| Formula | Symmetry | Method | Remark | Formation energy referenced to the R-3m phases of LaCuO2 and InCuO2 [meV/atom] |
|---|---|---|---|---|
| monoclinic lanthanum indium copper oxide LaInCu2O4 | #10 | TM | doubtful: it includes the strain energy of another functional's geometry | 66.26 |